Ba2NiPdO5 in P21/c / r2SCAN+U / density 6.10 g/cm³ / energy above competing phases 51 meV/atom
RhSiSe₃Cl in P2₁/m / r2SCAN+rVV10 / density 3.67 g/cm³ / energy above competing phases 79 meV/atom / cohesive energy 4.00 eV/atom
W₂Fe₈Si₅ in P4₂/mnm / r²SCAN / density 8.75 g/cm³ / cohesive energy 5.23 eV/atom / states at Fermi level 0.502 per eV per atom
InZr₃N₅ in C2/m / r²SCAN / density 6.24 g/cm³ / energy above competing phases 75 meV/atom / cohesive energy 6.18 eV/atom
YGe₃N₅ in C2 / r²SCAN / density 5.27 g/cm³ / energy above competing phases 61 meV/atom / cohesive energy 4.91 eV/atom
LiHgPb₂ in Pmmm / r²SCAN / density 10.07 g/cm³ / energy above competing phases 46 meV/atom / cohesive energy 2.06 eV/atom / states at Fermi level 0.37 per eV per atom
BaSrYTaO6 in R3 / r²SCAN / density 6.70 g/cm³ / energy above competing phases 15 meV/atom / cohesive energy 6.75 eV/atom
Ga₃AlO₃ in P2₁/c / r²SCAN / density 5.06 g/cm³ / energy above competing phases 77 meV/atom / cohesive energy 4.81 eV/atom / states at Fermi level 0.06 per eV per atom
Mg₂MnRuN₄ in P2/m / r²SCAN / density 5.70 g/cm³ / energy above competing phases 67 meV/atom / cohesive energy 4.57 eV/atom / states at Fermi level 0.18 per eV per atom
LaMoN₃ in Pna2₁ / r²SCAN / density 7.01 g/cm³ / energy above competing phases 8 meV/atom / cohesive energy 5.88 eV/atom
Al₅RuO₉ in P321 / r²SCAN / density 4.76 g/cm³ / energy above competing phases 52 meV/atom / cohesive energy 6.21 eV/atom
CaCr₆Sn in Pmma / r²SCAN / density 5.63 g/cm³ / energy above competing phases 130 meV/atom / cohesive energy 3.34 eV/atom
CaAlC₂ in P1̄ / r2SCAN+rVV10 / density 2.88 g/cm³ / energy above competing phases 155 meV/atom / cohesive energy 5.51 eV/atom / states at Fermi level 0.04 per eV per atom
CeBN in Cmcm, no spin / r²SCAN / density 7.21 g/cm³ / cohesive energy 6.33 eV/atom / states at Fermi level 0.686 per eV per atom
LiTaNb₂N₄ in Pbcn / r²SCAN / density 8.82 g/cm³ / energy above competing phases -40 meV/atom / cohesive energy 6.58 eV/atom
HgAuTe₂ in R3̄m / r2SCAN+rVV10 / density 10.59 g/cm³ / energy above competing phases 75 meV/atom / cohesive energy 2.44 eV/atom / states at Fermi level 0.51 per eV per atom
Co₅GaB₂ in Immm / r²SCAN / density 8.13 g/cm³ / energy above competing phases 76 meV/atom / cohesive energy 4.97 eV/atom / states at Fermi level 0.44 per eV per atom
Cu2C in R-3m / r²SCAN / density 7.06 g/cm³ / energy above competing phases 51 meV/atom / cohesive energy 5.08 eV/atom / states at Fermi level 0.20 per eV per atom
Mg₁₅Ni₇Al₈O₁₅ in P4/mmm / PBEsol / density 4.42 g/cm³ / energy above competing phases 39 meV/atom / states at Fermi level 0.12 per eV per atom
SrAg₃GaSe₄ in Pca2₁ / r2SCAN+rVV10 / density 5.81 g/cm³ / energy above competing phases 37 meV/atom / cohesive energy 3.58 eV/atom
BiCu2InTe4 in C2/m / r2SCAN+rVV10 / density 6.76 g/cm³ / energy above competing phases 30 meV/atom / cohesive energy 3.17 eV/atom / states at Fermi level 0.08 per eV per atom
Mg3VN2Se2 in P21/m / r2SCAN+rVV10 / density 4.17 g/cm³ / energy above competing phases 70 meV/atom / cohesive energy 4.47 eV/atom
BaAg₂SiS₄ in I4̄2m / r²SCAN / density 4.58 g/cm³ / energy above competing phases -26 meV/atom / cohesive energy 4.10 eV/atom
aluminium orthophosphate in Cc / r²SCAN / density 2.15 g/cm³ / energy above competing phases 202 meV/atom / cohesive energy 5.71 eV/atom; vs lab value: AlPO4 (phase not stated): density 2.56 g/cm³ (296 K)